DFT results

## Al₂Ga₂N₃P (Pm)
r2SCAN results
density: 4.274 g cm⁻³
mean nearest-neighbour distance: 1.967 angstrom
unit-cell parameter a: 5.393 angstrom
unit cell dimension b: 3.315 angstrom
cell parameter along the c axis: 5.788 angstrom
β (conventional cell): 90.17 degrees

## YIrGe (Pnma)
r2SCAN results
cell volume per atom: 18.7 A^3/atom

## Ir₄Ag₂Rh (Cmcm)
BEEF-vdW results
remark: doubtful: it includes the strain energy of another functional's geometry
mixing energy relative to Ir₄Rh₃ and Ir₄Ag₃ in the I4/mmm structure: 112.5 meV per atom

## NiAu₂Sb₆ (P3̄1m), (112̄0) face, thickness t = 13.6 Å
vdW-DF2 results
remark: doubtful: it includes the strain energy of another functional's geometry
γ_surf: 0.29 J/m2

## TaVIr₂Ge₂ (Pm), neutral Ir_Ta center (site 2 of 4), supercell of 48 atoms
HSE06 results
average nearest-neighbor outward relaxation at the defect site: 0.001 angstrom
displacement d_max of the most displaced host atom: 0.059 angstrom

## Zr₃Au (P4/mmm), (110) face, thickness t = 11.3 Å
MS-B86bl results
remark: doubtful: it includes the strain energy of another functional's geometry
γ_surf: 1.63 J/m2

## Ta₃Mn (Pm3̄n), Nb_Ta center, substitution level 1/24
HSE06 results
remark: doubtful: it includes the strain energy of another functional's geometry
substitution energy E_sub: 0.00 eV

## MnGa₁₂ (Im3̄)
r2SCAN results
magnetic moment per atom: 0.22 μB/atom